Cu2HgSiS2Te2 [C2], Ag substituting for Cu, 1 in 8 | HSE | substitution energy E$_{sub}$ 0.28 eV
Pb$_4$SnSe$_5$(100) [C2/m], 12.4 Å thick | HSE | IP 4.82 eV
Sn$_7$Si$_5$ [Pm] | r²SCAN | lattice constant a 7.481 angstrom | lattice constant b 4.317 angstrom | unit cell dimension c 10.52 angstrom
chalcopyrite CuBSe$_2$(110) [I$\bar{4}$2d], 7.4 Å thick | HISS | IP 6.17 eV
HfFeIrGa(110) [F$\bar{4}$3m], 4.3 Å thick | HSE (remark: doubtful: this k-mesh is coarse for a metal) | work function 4.06 eV
Si$_{13}$C [Imm2], neutral v$_{\mathrm{Si}}$ (site 4 of 7), simulation box of 28 atoms | LDA (remark: doubtful) | total spin moment m$_s$ of the cell 0.310 Bohr magnetons | maximum spin magnetic moment on a single atom 0.043 Bohr magnetons
CaIrGa$_3$(100) [I4mm], 4.2 Å thick | GGA-PBEsol | D(E) averaged from about 0.2 eV below to about 0.2 eV above E$_F$ 0.643 states/eV per atom
Rb$_2$RhCo$_2$S$_4$(110) [Fmmm], 4.9 Å thick | HISS | calculated energy band gap 1.56 eV
Sr5Sn3 [Fmmm], neutral H interstitial, 32-atom cell, Sn-rich | HSE (remark: doubtful: it includes the strain energy of another functional's geometry) | E$_f$ -0.61 eV
TiRh$_4$Zn$_2$Ge [P4/mmm], Si$_{\mathrm{Ge}}$, site fraction 1/4 | r²SCAN+SOC (remark: doubtful: it includes the strain energy of another functional's geometry) | substitution energy E$_{sub}$ -0.70 eV
CdAs$_2$(100) [P2$_1$/c], 9.6 Å thick | HSE | calculated smallest valence-to-conduction band gap at the same k-point 1.198 eV
Bi$_5$SbS$_2$Te$_7$ [Cm] | LDA (remark: doubtful) | electron effective mass 0.14 m₀